Calculated properties

GaSb₃STe₅ (#160) (at 2 gigapascals) was studied in r2SCAN meta-GGA, where its density of states N(E) averaged over approximately EF ± 0.2 eV equals 0.120 states/eV per atom. ordered Sr₀.₅Ca₀.₅I₂ (#65) was studied in DFT (PBEsol), where its computed smallest valence-to-conduction band gap at the same k-point equals 3.396 eV. ordered KI₀.₅Br₁.₅ (#12) was studied in DFT (PBEsol), where its formation energy equals -1.33 eV atom⁻¹. Ba₄CoCuAg₂N₂ (#139) was studied in SevenNet-l3i5 (machine-learned potential) (remark: without LO-TO splitting), where its highest-frequency Γ mode without LO–TO splitting equals 665 1/cm. Within OFR2, ordered Ga₀.₅Al₀.₅BN₂ (#38) (+1.6% equibiaxial strain in (001)) is found to have an atomic volume of 8.5 Å3/atom. Ba3Sc2Cu2O5Te2 (I4/mmm) was studied in DFT-LDA, where its directionally averaged hole effective mass (harmonic mean) equals 0.452 m_e. ordered Hf₀.₅Ti₀.₅Al (#123) (under +1.5% shear between [001] and [110]) was studied in WC+SOC, where its computed VBM–CBM gap equals 0.00 eV. LiFeF₆ (#148) was studied in HSE06 hybrid DFT (remark: without LO-TO splitting), where its highest-frequency Γ mode without LO–TO splitting equals 685 1/cm. Within BEEF-vdW, V₅MoN₆ (#189) is found to have a density of states N(E) averaged over approximately EF ± 0.4 eV of 0.260 states/eV per atom. Within r2SCAN meta-GGA, Zn₃SnS₄ (#123) is found to have a density of states N(E) averaged over approximately EF ± 0.2 eV of 0.136 states/eV per atom. HfPd2Ag (I4/mmm) was studied in PET-OMat-S (machine-learned potential), where its atomic volume equals 16.8 Å3/atom. TiPtPdZn (#119) was studied in DFT (PBEsol), where its elastic stiffness constant C13 equals 161.8 GPa, its elastic stiffness constant C33 equals 289.0 GPa, its elastic stiffness constant C44 equals 90.56 GPa, its ν (Hill average) equals 0.338, its longitudinal wave velocity of the polycrystalline aggregate equals 4.948 km/s and its transverse acoustic velocity vT in polycrystalline form equals 2.448 km/s. Within r2SCAN+D3(BJ), Ti₂SnS₂Se₄ (#156) is found to have a density of states N(E) averaged over approximately EF ± 0.2 eV of 0.108 states/eV per atom. Al4As3Sb (Pmm2) (-0.5% biaxial strain in the (001) plane) was studied in GFN1-xTB (tight binding), where its atomic volume equals 22.4 Å3/atom. La₃O₄At (#123) was studied in SG4 (remark: doubtful), where its directionally averaged hole effective mass (harmonic mean) equals 2.284 m_e. ordered W₀.₂₅Mo₀.₇₅Te₂ (#44) (-1.5% equibiaxial strain in (010)) was studied in r2SCAN+rVV10, where its longest center-to-vertex distance in the Mo coordination polyhedron equals 2.713 Å and its relative change in the (010) interplanar spacing equals 0.872 %.